Calculated properties

anatase TiO2, (101) film at -2% biaxial strain, space group C2/m by r²SCAN+rVV10 (remark: not checked against measurements) => average bond length d_av of Ti 1.933 Å, shortest Ti–ligand distance 1.896 Å, effective number of neighbours coordinating titanium 5.9, largest deviation of Ti from its ideal lattice site 0.06 Å, largest deviation of O from its ideal lattice site 0.06 Å